Calculated properties

DFT-HSE06 run on CuMgInTe3 [Cc] finished: calculated least direct gap = 1.43 eV, calculated band gap with spin-orbit coupling = 1.23 eV, density = 5.12 g/cm³, energy above competing phases = 21 meV/atom
DFT-HSE06 run on Bi2W2O9 [Pbcn] finished: calculated least direct gap = 3.54 eV
DFT-r2SCAN run on RbAgHfSe3 [Cmcm] finished: calculated least direct gap = 0.82 eV
DFT-HSE06 run on La2SnO5 [C2/c] finished: calculated least direct gap = 4.45 eV
DFT-HSE06 run on Na3BiMg2O6 [C2/m] finished: calculated least direct gap = 3.81 eV
DFT-HSE06 run on CuMg2InSe4 [I-42m] finished: calculated least direct gap = 1.90 eV
DFT-HSE06 run on InAsSe [Pm] finished: calculated least direct gap = 1.51 eV
DFT-HSE06 run on Hg3TeS2 [C2] finished: calculated least direct gap = 1.38 eV